Computed values

- (10-10)-oriented Y2RuIn3 surface in P63/mmc, 5.0 Å thick layer: r2SCAN specific surface energy 1.06 J/m^2
- WMo2Cr in F-43m, (110) surface, 4.3 Å film: PBEsol+SOC maximum absolute site-resolved orbital moment m_orb 0.006 Bohr magnetons
- WP4 in C2/c: PBEsol formation energy from the elements -0.32 eV per atom
- Sr2Rh4ZnSn3 in P-4m2: r2SCAN density of states N(E) averaged over approximately EF ± 0.4 eV 0.452 states/eV per atom
- CuPtF6 in P-1, substitutional Ga impurity at the Cu site (site 1 of 2), 1 out of 6: B3LYP (remark: doubtful: the k-mesh, or the interpolation on it, may be too coarse) calculated ε(lowest unoccupied) − ε(highest occupied) 0.319 eV
- InGaAl4As6 in Cm: r2SCAN+D3(BJ) (remark: doubtful: it includes the strain energy of another functional's geometry) formation energy from the elements -0.53 eV per atom
- TaMo8 in I4/mmm, substitutional Pb impurity at the Mo site (next to 6 Mo and 2 Ta), 1 out of 24: r2SCAN density of states N(E) averaged over approximately EF ± 0.4 eV 0.569 states/eV per atom
- LaY3Bi2AsTe in C2/m: HSEsol calculated energy band gap 0.00 eV
- (110)-oriented ZrCd surface in P4/nmm, 8.7 Å thick layer: v2-sregTM density of states N(E) averaged over approximately EF ± 0.2 eV 0.873 states/eV per atom
- (10-11)-oriented Ni2H surface in P-3m1, 9.6 Å thick layer: HSE06 (remark: doubtful: it includes the strain energy of another functional's geometry) specific surface energy -0.03 J/m^2
- HfNb2IrO8 in Cmmm: MACE-MPA-0 (machine-learned potential) formation energy from the elements -2.48 eV per atom
- Li2BeGeSe4 in I-4: HSE06 mean atomic volume 21.5 Å^3/atom
- (010)-oriented TiSi surface in Cmmm, 12.4 Å thick layer: r2SCAN average nearest-neighbor distance ⟨dNN⟩ 2.639 Å, slab thickness between the outermost nuclei 10.53 Å, min. internuclear distance 2.638 Å
- CaNb2O6 in C2/m: HSE06 (remark: doubtful: the cells may differ in a second way, such as a distortion that only some of them made, so their differences needn't come from the stated change) calculated energy band gap 5.36 eV
- (010)-oriented InGaAl3Sb5 surface in Imm2, 4.4 Å thick layer: HSEsol calculated minimum direct band gap 1.648 eV
- (001)-oriented TiPd8 surface in I4/mmm, 3.9 Å thick layer: MEAM (force field) specific surface energy 1.99 J/m^2